First-principles data

HfZrO4 (space group Pc), N on O's site, on the O site with 2 Hf + 2 Zr neighbours at a mean 2.19 Å, net spin 1 μB at charge 0 and 0 μB at charge -1, in a metastable form at charge 0 | HISS (remark: one charge is never the lowest (negative U); such values missed their lab check) | luminescence band width at 0 K for capture of an electron by the defect with charge 0: 0.56 eV
titanium nitride (space group Fm$\bar{3}$m), (112) slab, unreconstructed stepped surface off Ti-terminated (111), next-to-lowest-energy edge termination in PBEsol with chemical potentials midway between the pure-element limits, lowest-CN atom Ti with 3 neighbours, 0.33 extra N atoms per step period beyond the bulk and terrace stoichiometry | r²SCAN+rVV10 on rescaled PBEsol geometries (remark: not checked against measurements; run without spin, though a magnetic state lies lower) | specific surface energy (chemical potentials midway between the pure elements' limits): 3.75 J m-2
the gas-phase insertion TiBr4 + GeH2 → Ti(GeH2Br)Br3 | ωB97X-D3(BJ) (remark: the bond is only partly broken in the product) | Ti–Br distance in the product (broken bond): 2.66 Å | product Mayer bond order for the broken titanium–bromine bond: 0.57 | r(Ti–Ge) for the bond formed in the product: 2.48 Å | Mayer's bond order for the new titanium-germanium bond in the reaction product: 0.90 | r(Ge–Br) for the bond formed in the product: 2.40 Å | Mayer's bond order for the new germanium-bromine bond in the reaction product: 0.71
gas-phase reaction Ru(dmpd)2 + SiH(NH2)3 → RuH(dmpd) + Si(NH2)3(CH(C(CH2)(CH3))2), second reactant: a molecular model of a hydride on nitride; surface modeled: silicon nitride; dmpd: 2,4-dimethylpentadienyl | transition-state theory with Eckart tunneling on ωB97M-V//ωB97X-D3(BJ) (remark: not checked against measurements; another of the model's groups binds in the highest saddle, which may lie too low) | high-pressure-limit log₁₀(reaction efficiency per collision) at 100 °C: -30.2 | high-pressure-limit log₁₀(reaction efficiency per collision) at 200 °C: -23.8 | high-pressure-limit log₁₀(reaction efficiency per collision) at 300 °C: -20.7 | high-pressure-limit log₁₀(reaction efficiency per collision) at 400 °C: -18.5
P out-diffusion at the Ni-terminated δ-Ni$_2$Si(100) surface, lattice setting b < a < c, 1.9 × 10¹⁴ P atoms/cm², initial state the most stable site at depth ≤ 2.15 Å, final state the most stable surface site | rev-vdW-DF2 (remark: not checked against measurements; a host atom moved far off its site; the highest saddle may be that of a move along the surface; the saddle leads to a state with a displaced host atom; not the effective barrier, as the route passes a lower minimum that would trap the atom) | saddle-point energy relative to the initial site, ZPE not included: 0.48 eV
α-quartz SiO$_2$(10$\bar{1}$0) with 7.6 vicinal silanols per 100 Å², etch step (*O)3Si(OH) + HF(g) + H2O(g) → (*O)2SiF(OH) + *OH + H2O(g) (HF breaking the Si-O back bond, with H2O as the proton's relay), 1.31 nm² surface cell | rev-vdW-DF2//r²SCAN+rVV10 (remark: not checked against measurements) | E$_{coads}$ (both molecules before reaction, negative when bound): -1.35 eV | overall reaction energy (isolated reactants to isolated products): 0.38 eV | ΔE on going from isolated reactants to isolated products at the preferred site among those tested: -0.36 eV | energy of reaction from infinitely separated reactants to surface-bound products prior to desorption: -0.07 eV
the reaction Si2H6* → SiH3SiH2* + H* on Si-terminated TaSi2(10-12) precovered with 9.2 Cl per nm², 1.53 nm² cell | RPBE//rev-vdW-DF2 (remark: the layer has a lower arrangement that the search missed; the surface itself rearranges; counts from the reactant's rearranged layer; the top may be too high, as its layer is in a higher form than the reactant's; may include a further rebuilding of the surface; the layer is metastable; no saddle was found on the path; it binds differently on the clean surface; the clean surface's value is doubtful) | highest energy along the proposed pathway minus the clean-surface value, both relative to the gas phase: 2.94 eV
amorphous ternary oxide containing gallium and zinc in a mole ratio of 5 to 1, O atom (bonded to 3 Ga; 2.91 Å from the defect) at an O vacancy holding one H (charge -1; as H on metal; the missing O was bonded to 3 Ga; nearest metals Ga at 1.5 Å, Ga at 1.5 Å, Ga at 1.8 Å, Ga at 3.3 Å and Ga at 3.5 Å) | r2SCAN (remark: such values missed their lab check; a learned potential made the glass; metals trap two of the electrons) | nuclear quadrupole coupling constant C_Q of ¹⁷O: 6.53 MHz | asymmetry η$_Q$ of the quadrupole coupling tensor: 0.45